[r2SCAN] Ta-Fe-Ga compound Ta3Fe8Ga (P3m1): atomic volume = 13.2 Å³/atom
[r2SCAN] Ca-Pt-In compound Ca8Pt2In (C2/m): Ca 3d projected DOS at the Fermi level (states/eV per Ca atom) = 0.45, Pt 5d projected DOS at the Fermi level (states/eV per Pt atom) = 0.069, In 5s projected DOS at the Fermi level (states/eV per In atom) = 0.019, In 5p projected DOS at the Fermi level (states/eV per In atom) = 1.13
[r2SCAN+rVV10] La6P5 (lanthanum phosphide) (C2/m): elastic constant C11 = 110 GPa, elastic constant C12 = 31.7 GPa, elastic constant C13 = 44.0 GPa, elastic constant C22 = 111 GPa, elastic constant C23 = 44.1 GPa, elastic constant C33 = 101 GPa
[r2SCAN+rVV10] BaVP (barium vanadium phosphide) (P4/nmm): reflectivity (450 nm) = 31 %, reflectivity (550 nm) = 35 %, reflectivity (633 nm) = 39 %, reflectivity (650 nm) = 39 %
[r2SCAN] Li2Rh2US6 (lithium rhodium uranium sulfide) (C2/m): absolute value of the spin moment μ_S at the U site (SOC included) = 1.57 Bohr magnetons
[r2SCAN] Ti-Pd-Sn compound Ti3Pd4Sn2 (P-3m1): volume-normalized absorption cross section of a small nanosphere in water (400–700 nm) = 13 μm²/μm³, volume-normalized absorption cross section of a small nanosphere in water (700–1350 nm) = 4.7 μm²/μm³
[r2SCAN] Eu-Cu-Sn compound EuCuSn2 (Cmcm): atomic volume = 24.4 Å³/atom
[r2SCAN+rVV10] CsLiTeBr6 (P312): m_h* (ab plane) = 11 m₀, c-axis hole effective mass = 25 m₀